Calculated properties

Compound & Symmetry & Functional & Result \\
\hline
Cu2Ni2AgAuIn4 & Cm & PET-OMat-S (machine-learned potential) & arithmetic mean of the Voigt and Reuss shear moduli 27.09 GPa; VRH Young's modulus 73.68 GPa; largest normal-mode wavenumber at the simulation cell's Brillouin-zone center 218.8 cm⁻¹; enthalpy of mixing ΔH_mix from the P3m1 end members CuNiAgIn2 and CuNiAuIn2 0.549 meV atom⁻¹; Poisson's ratio (Hill) 0.360; speed of sound (longitudinal, polycrystalline) 3.652 km s⁻¹ \\
CaNi3ZnAl & P2/m, #10 & MACE-MPA-0 (machine-learned potential) & arithmetic mean of the Voigt and Reuss shear moduli 50.58 GPa; VRH Young's modulus 128.8 GPa; Poisson's ratio (Hill) 0.274; speed of sound (longitudinal, polycrystalline) 5.368 km s⁻¹; aggregate shear-wave velocity V_S 2.997 km s⁻¹; Debye temperature from elastic constants 401.4 K \\
Hf4CN3 & P4/mmm, #123 & MACE-MPA-0 (machine-learned potential) & arithmetic mean of the Voigt and Reuss shear moduli 160.4 GPa; VRH Young's modulus 405.7 GPa; C11 502.5 GPa; C12 199.0 GPa; C13 164.4 GPa; C33 526.6 GPa \\
LiRuF6 & P312, #149 & DFT-PBEsol & arithmetic mean of the Voigt and Reuss shear moduli 15.68 GPa; VRH Young's modulus 39.43 GPa; C11 46.66 GPa; C12 15.41 GPa; C13 14.78 GPa; C33 61.76 GPa \\
TiTaCu & P4/nmm, #129 & PET-OMat-S (machine-learned potential) & arithmetic mean of the Voigt and Reuss shear moduli 45.99 GPa; VRH Young's modulus 124.4 GPa; C11 174.0 GPa; C12 135.8 GPa; C13 108.8 GPa; C33 209.3 GPa \\
ZrTiNbN3 & P3m1, #156 & MACE-MPA-0 (machine-learned potential) & arithmetic mean of the Voigt and Reuss shear moduli 115.0 GPa; VRH Young's modulus 301.8 GPa; C11 411.6 GPa; C12 180.2 GPa; C13 215.8 GPa; C33 371.7 GPa \\
KTlH2Cl4 & I422 & PET-MAD-S 1.6 (machine-learned potential) & arithmetic mean of the Voigt and Reuss shear moduli 8.02 GPa; VRH Young's modulus 20.94 GPa; C11 31.64 GPa; C12 16.52 GPa; C13 12.33 GPa; C33 21.19 GPa \\
Cs2Li2SeTe & P4mm & SevenNet-0 (machine-learned potential) & arithmetic mean of the Voigt and Reuss shear moduli 9.76 GPa; VRH Young's modulus 24.53 GPa; C11 32.75 GPa; C12 11.82 GPa; C13 11.75 GPa; C33 19.69 GPa \\